an unsupported 8-cation-layer Hf0.5Zr0.5O2 (100) slab cleaved from the tetragonal P42/nmc phase (indexed on a 3.6 × 3.6 × 5.2 Å cell, Hf and Zr in alternate planes, with 1 × (O replaced by 2 Cl) on each face per 37 Å² cell) was studied in r2SCAN on r2SCAN+rVV10 geometries (remark: not checked against measurements), where its surface energy σ (mean of both faces, relative to the crystal and free HCl and H2O at 0 K) equals 0.5 J/m^2, its relative energy ΔE with the bulk m-phase (P21/c) and isolated HCl and H2O at 0 K as reference states equals 260.7 meV per cation, its energy of the parent bulk crystal relative to the bulk monoclinic (P21/c) phase equals 113.7 meV per cation and its vacuum-level difference ΔE_vac between the two sides (absolute value) equals 0.00 eV.
Within LDA on rescaled PBEsol geometries, the Co(40-41) surface (space group P6_3/mmc, no. 194) (unreconstructed, terrace ending in a close pair of planes, vicinal to (10-10), lowest-energy edge termination in PBEsol, whose least coordinated atom is Co with 8 neighbours) (remark: not checked against measurements) is found to have a surface energy σ of 3.1 J/m^2. Experimentally, Co (Fm-3m) has a mean surface energy of 2.282 J/m² (high temperature, near melting point).
Within one-shot HSE06 on r2SCAN+rVV10 orbitals and geometries, a slab model of the monoclinic ZrO2 (-101) surface (P21/c, free-standing, 8 cation layers) (with 4 H2O taken up on each face per 35 Å² cell) (remark: the same calculation in r2SCAN+rVV10 missed its lab check) is found to have a surface energy σ (mean of both faces, relative to the crystal and free H2O at 0 K) of -0.4 J/m^2.
a free-standing (110) film of 4 cation layers cut from rutile (P42/mnm) GeO2 (2×1 cell, with 4 HF taken up on each face per 36 Å² cell) was studied in r2SCAN+rVV10 (remark: not checked against measurements), where its surface energy σ (mean of both faces, relative to the crystal and free HF at 0 K) equals -0.8 J/m^2, its excess energy over bulk rutile (space group P42/mnm) and isolated HF at 0 K equals -220.2 meV per cation and its ΔE_ads per HF vs. the bare slab (exothermic if negative) equals -1.235 eV.
a free-standing (111)-cut slab of CaF₂-type CeO2 (Fm-3m) containing 5 cation planes (with 3 × (O replaced by 2 F) on each face per 51 Å² cell) was studied in LDA on r2SCAN+rVV10 geometries (remark: not checked against measurements), where its surface energy σ (mean of both faces, relative to the crystal and free HF and H2O at 0 K) equals -0.4 J/m^2, its energy relative to the bulk cubic (fluorite, Fm-3m) phase and free HF and H2O at 0 K equals -142.7 meV per cation, its E(products) − E(reactants) per O replaced by 2 F when the clean slab reacts with HF and liberates H2O equals -1.557 eV and its vacuum-level difference ΔE_vac between the two sides (absolute value) equals 0.00 eV.
Within PBEsol on r2SCAN+rVV10 geometries, a free-standing (111) film of 10 cation layers cut from polar orthorhombic (Pca21) HfO2 (polar axis c, with 4 H2O taken up on each face and 1 × (H⁺ taken off on the positive face and H⁺ added on the negative face) per 45 Å² cell) (remark: not checked against measurements) is found to have a surface energy σ (mean of both faces, relative to the crystal and free H2O at 0 K) of -0.4 J/m^2, a relative energy (references: bulk monoclinic P21/c and free H2O, 0 K) of 2.0 meV per cation, an energy of the parent bulk crystal relative to the bulk monoclinic (P21/c) phase of 60.0 meV per cation and a change in total energy per cell when the adsorbate-free film takes up H2O (negative if stabilizing) of -11.319 eV.
Within r2SCAN+rVV10 on rescaled PBEsol geometries, the (7 11 9) surface of TiN (space group Fm-3m, no. 225) (unreconstructed, vicinal to N-ended (111), second lowest-energy edge termination in PBEsol at midway chemical potentials, whose least coordinated atom is N with 2 neighbours, stoichiometric) (remark: not checked against measurements; a single point with large forces left, so relaxing it would change the energy; may include a rearrangement that the flat terrace's cell can't make) is found to have a surface energy σ (chemical potentials midway between the pure elements' limits) of 3.7 J/m^2.
Within LDA on r2SCAN+rVV10 geometries, a free-standing La2O3 (11-20) thin film of 8 cation layers (hexagonal, P-3m1) (indexed on a 3.9 × 3.9 × 6.1 Å cell, with 2 HF taken up on each face per 41 Å² cell) (remark: not checked against measurements) is found to have a surface energy σ (mean of both faces, relative to the crystal and free HF at 0 K) of -0.8 J/m^2, an excess energy over bulk hexagonal (P-3m1) and gas-phase HF at 0 K of -249.1 meV per cation and a ΔE_ads per HF vs. the bare slab (exothermic if negative) of -2.571 eV.